DFT results

ScSeF (P63/mmc) by AM05 → formation energy -2.6 eV/atom